First-principles data

1. FeNF3 in P4/mmm: r2SCAN+U volume per atom 12.2 Å3/atom
2. tetragonal CsI₂Rb in P4/mmm: r2SCAN+rVV10 volume per atom 44.2 Å3/atom
3. trigonal Co₆H in P3̄m1: DFT-r2SCAN maximum magnetic moment on an individual atom 1.97 Bohr magnetons, magnetisation μ0M 0.00 T, absolute value of the spin polarization at EF 0.0 %, energetic preference for ferromagnetism over the lowest-lying alternative ordering -15 meV per magnetic atom
4. beta-NbRu: DFT-PBE total magnetic moment per atom 0.00 μ_B/atom
5. tetragonal BPt₃Th in P4mm: DFT-r2SCAN ΔEf -1.00 eV/atom
6. monoclinic Cd₂O₇PV in P2₁/m: r2SCAN+U volume per atom 13.2 Å3/atom
7. monoclinic cadmium pyrosulfate (CdS₂O₇) in P2₁/c: DFT-r2SCAN ΔEf -1.40 eV/atom
8. tetragonal AlCsTe₂ in I4/mcm: DFT-HSE06 theoretical direct band gap 3.00 eV, D_calc 4.52 g/cm^3
9. cubic uranic oxide (UO₃) in Pm3̄m: DFT-HSE06 ΔEf -3.23 eV/atom; vs experimental value: formation enthalpy -290 kcal/mol (δ, 298 K, solution calorimetry)
10. triclinic Ba₂Br₂EuI₄ in P1̄: DFT-PBE theoretical VBM–CBM gap 1.26 eV
11. pyrite-type palladium diarsenide: DFT-HSE06 theoretical VBM–CBM gap 0.00 eV
12. orthorhombic CoCrCsF₆ in Imma: r2SCAN+U ΔEf -2.89 eV/atom
13. BaPd4Se6 in C2/m: DFT-r2SCAN total magnetic moment per atom 0.00 μ_B/atom
14. monoclinic Li₂N₂Ti in C2/c: DFT-HSE06 theoretical VBM–CBM gap 2.10 eV
15. orthorhombic AgF₇Ir in Imma: DFT-PBE D_calc 3.69 g/cm^3, energy relative to competing phases 7 meV atom⁻¹, cohesive energy per atom 3.40 eV/atom, electronic DOS g(EF) 0.72 per eV per atom
16. monoclinic LiO₄TcV in Cm: r2SCAN+U total magnetic moment per atom 0.00 μ_B/atom